DFT results

[r2SCAN meta-GGA] Cs1 Lu1 O8 Se2 [#147]: in-plane (ab) hole effective mass = 14 m₀, hole mass parallel to the c-axis = 8.4 m₀
[r2SCAN+rVV10] C₈H₁₈Cl₂N₆O₄Pt [#2]: b-axis hole effective mass = 2.2 m₀, hole effective mass at 7° from [101̄] = 5.0 m₀
[r2SCAN meta-GGA] LuAl(BO3)2 [R-3]: in-plane (ab) hole effective mass = 2.3 m₀, hole mass parallel to the c-axis = 20 m₀
[r2SCAN+rVV10] calcium zirconium selenide [#62]: hole effective mass along a = 0.35 m₀, b-axis hole effective mass = 0.85 m₀, hole mass parallel to the c-axis = 1.8 m₀
[r2SCAN meta-GGA] Na2 Pt1 Se2 [#36]: hole effective mass along a = 1.1 m₀, hole mass parallel to the c-axis = 1.4 m₀, b-axis hole effective mass = 3.9 m₀
[r2SCAN+U] F6 Li1 Sc1 V1 [#102]: hole mass parallel to the c-axis = 40 m₀
[r2SCAN+U] Tutton salt Cs₂Ni(SO₄)₂·6H₂O: m* of holes at 2° from the c-axis = 3.9 m₀, valence-band hole effective mass at an angle of 2° to the reciprocal axis a* = 15 m₀
[r2SCAN meta-GGA] ordered Ta₁.₈Nb₀.₂O₅ [#82]: in-plane (ab) hole effective mass = 15 m₀, hole mass parallel to the c-axis = 12 m₀
[r2SCAN meta-GGA] Ir1 K1 Na2 O4 [#82]: in-plane (ab) hole effective mass = 21 m₀, hole mass parallel to the c-axis = 7.6 m₀
[r2SCAN meta-GGA] Cd2 K3 O6 Pu1 [#12]: b-axis hole effective mass = 5.2 m₀, hole effective mass at 13° from [101̄] = 12 m₀, hole effective mass at 8° from [101] = 25 m₀
[r2SCAN+U+rVV10] I8 Mg3 V1 [#166]: in-plane (ab) hole effective mass = 9.9 m₀, hole mass parallel to the c-axis = 14 m₀
[r2SCAN meta-GGA] O3-type sodium thiochromite [#166]: in-plane (ab) hole effective mass = 3.5 m₀, hole mass parallel to the c-axis = 8.5 m₀
[r2SCAN+rVV10] Ba2ZrSe4 [I4/mmm]: in-plane (ab) hole effective mass = 1.4 m₀, hole mass parallel to the c-axis = 0.45 m₀
[r2SCAN meta-GGA] Bi1 Mg2 O6 Y1 [#146]: in-plane (ab) hole effective mass = 6.8 m₀, hole mass parallel to the c-axis = 6.8 m₀
[r2SCAN meta-GGA] K2NiIO6 [C2/m]: b-axis hole effective mass = 29 m₀
[r2SCAN+U] Li4MnGeO6 [C2]: hole effective mass at 6° from [101] = 2.0 m₀, b-axis hole effective mass = 4.0 m₀, hole effective mass at 7° from [101̄] = 11 m₀
[r2SCAN+U] Mo1 O7 P2 [#14]: b-axis hole effective mass = 6.6 m₀, effective hole mass along a direction 5° from the a axis = 11 m₀, effective mass of holes at 5° to the ab-plane normal = 17 m₀
[r2SCAN+rVV10] Cs1 I6 Pa1 [#166]: in-plane (ab) hole effective mass = 0.71 m₀, hole mass parallel to the c-axis = 1.8 m₀
[r2SCAN meta-GGA] Ba1 Ca1 Cu1 O3 [#12]: b-axis hole effective mass = 0.28 m₀, valence-band hole effective mass at an angle of 7° to the reciprocal axis a* = 5.1 m₀
[r2SCAN+U] LiCrGe2O6 [P21/c]: b-axis hole effective mass = 4.2 m₀, effective hole mass along a direction 4° from the a axis = 12 m₀, effective mass of holes at 4° to the ab-plane normal = 16 m₀
[r2SCAN meta-GGA] CuTa2O6 [Imm2]: hole mass parallel to the c-axis = 2.4 m₀, b-axis hole effective mass = 16 m₀, hole effective mass along a = 21 m₀
[r2SCAN meta-GGA] O4 Pb1 Si1 Sr1 [#19]: b-axis hole effective mass = 1.4 m₀, hole mass parallel to the c-axis = 4.0 m₀, hole effective mass along a = 9.4 m₀
[r2SCAN meta-GGA] N2 O6 Tl1 [#1]: effective hole mass along a direction 23° from the a axis = 4.4 m₀, hole effective mass at 10° from [11̄1] = 9.5 m₀, hole effective mass at 11° from [11̄1̄] = 37 m₀
[r2SCAN meta-GGA] F6 Hg1 K1 Sc1 [#163]: in-plane (ab) hole effective mass = 11 m₀
[r2SCAN+rVV10] Tl3In2Br5 [C2/m]: b-axis hole effective mass = 0.41 m₀, effective mass of holes at 13° to the ab-plane normal = 0.44 m₀, effective hole mass along a direction 13° from the a axis = 0.50 m₀
[r2SCAN+rVV10] Np2 Pu1 Rb3 S6 [#12]: b-axis hole effective mass = 1.3 m₀, hole effective mass along a = 2.0 m₀, m_h* (⊥ ab plane) = 40 m₀
[r2SCAN meta-GGA] tetragonal diruthenium trisilicide: in-plane (ab) hole effective mass = 0.74 m₀, hole mass parallel to the c-axis = 0.22 m₀ [experiment: Ru2Si3 (orthorhombic, Pbcn): hole mass 7.5 m_e (derived from temperature dependence of transport, Hall mobility and Seebeck), hole mass 7.5 m_e (Hall mobility and Seebeck)]
[r2SCAN+U+rVV10] Br5 Cl1 Cs2 V1 [#42]: b-axis hole effective mass = 0.95 m₀, hole effective mass along a = 1.0 m₀, hole mass parallel to the c-axis = 32 m₀
[r2SCAN+rVV10] As1 Cd2 Cl2 [#14]: m* of holes at 2° from the c-axis = 0.29 m₀, b-axis hole effective mass = 0.44 m₀, valence-band hole effective mass at an angle of 2° to the reciprocal axis a* = 18 m₀
[r2SCAN meta-GGA] ordered SrHf₀.₇₅Ti₀.₂₅O₃ [#2]: hole effective mass along [110] = 2.3 m₀, hole effective mass at 2° from [11̄0] = 2.7 m₀, effective mass of holes at 2° to the ab-plane normal = 5.6 m₀
[r2SCAN+U] Y3MnO6 [Cmc21]: hole effective mass along a = 4.7 m₀, b-axis hole effective mass = 8.3 m₀, hole mass parallel to the c-axis = 16 m₀
[r2SCAN meta-GGA] La(CN2)F [P21/m]: hole effective mass at 13° from [101̄] = 0.62 m₀, valence-band hole effective mass at an angle of 21° to the reciprocal axis a* = 1.4 m₀, b-axis hole effective mass = 3.2 m₀